Computed values

- clean W(110), reaction Ru(tmm)(CO)3 → Ru(CO)3* + tmm* (Ru(tmm)(CO)3 = tricarbonyl(trimethylenemethane)ruthenium), surface cell area 1.13 nm², p = 10 Pa: transition-state theory on optB88-vdW//r2SCAN+rVV10 (remark: r2SCAN+rVV10 missed its lab check on sticking probabilities; a higher saddle may lie on the way; the adsorbed molecule has a nearly broken bond; with estimated vibrations) log10(k/s⁻¹) from the adsorbed state at 250 °C 5.0
- fluorinated monoclinic HfO2(-111), with 18.3 F per nm², Cl atom (bonded to Mo; one of 2 alike) of intact adsorbed MoO2Cl2, coverage 0.76 per nm²: HSE06 ΔSCF on r2SCAN+rVV10 geometries (remark: not checked against measurements; the surface is metastable, as it has a lower form; a bond of the surface opens) Cl 2p3/2 core-electron binding energy shift (ΔCEBE) relative to Cl bound to Mo in an isolated MoO$_{2}$Cl$_{2}$ molecule -0.39 eV
- gaseous GaCl2(OSiMe3): PBE0-D3(BJ) μ 1.76 D, HOMO level -8.32 eV, theoretical HOMO-LUMO separation 6.70 eV, E$_{ZPVE}$ 309.8 kJ mol⁻¹, standard molar entropy at 298 K 484 J/(mol K), strongest IR band position (harmonic) 974 cm⁻¹
- O-site N with added H close to the a-HfO$_{2}$/a-InGa$_{3}$Zn$_{2}$O$_{8}$ interface, within non-crystalline InGa$_{3}$Zn$_{2}$O$_{8}$, 6.4 Å from interface no. 1: r2SCAN (remark: one site in one model; the passivant doesn't stay bonded at the defect; its depth differs with its charge; not checked against measurements) binding energy E$_{b}$ referenced to an isolated H atom, positive for a bound state, with the defect charge unchanged at +1 4.25 eV
- an isolated pair of neutral S and Mo atoms, lowest electronic state found, relative to the separate atoms: scalar-relativistic Hartree-Fock (remark: not checked against measurements) E$_{int}$ at R = 1.8 Å 1.817 eV, E$_{int}$ at R = 2 Å -0.374 eV
- α-quartz silica, ($\mathrm{H_{i}}$ + $\mathrm{O_{i}}$) complex, energetically preferred configuration in each charge state: HSE06 (remark: the supercell may bias an open shell's anisotropy; not checked against measurements) rate of change of formation energy with (001) in-plane biaxial tensile strain at charge 0 -98 meV/%, minimum ∂E$_{form}$/∂ε over orientations, uniaxial tension along [100] with lateral relaxation, charge state 0 -53 meV/%, dE_f/dε for uniaxial stress ∥ [100] (ε > 0 in tension, q = 0, max. over orientations) -39 meV/%
- amorphous Ga-Zn oxide (Ga:Zn = 1:1), O atom (bonded to 4 Zn; 3.08 Å from the defect) at interstitial H (charge +1; as a hydroxyl; nearest metals Ga at 2.2 Å, Zn at 2.4 Å, Zn at 2.5 Å, Zn at 2.6 Å and Ga at 2.7 Å): HSE06 on r2SCAN geometries (remark: such values missed their lab check; a learned potential made the glass) NQCC C_Q for ¹⁷O 3.54 MHz
- loss of H from cyclo[C(C(C)(CH$_{2}$))CH(O)CHC(C)CHCH]* to the surface, giving cyclo[C(C(C)(CH$_{2}$))CH(O)CC(C)CHCH]* + H*, on Ru(0001): harmonic transition-state theory on RPBE//rev-vdW-DF2 log10 of the forward rate constant in s⁻¹ at 200 °C -0.4, log10 of the forward rate constant in s⁻¹ at 300 °C 2.1, log10 of the forward rate constant in s⁻¹ at 400 °C 3.9, base-10 logarithm of the per-site reverse rate constant in s⁻¹ at 300 °C and unit coverages 8.5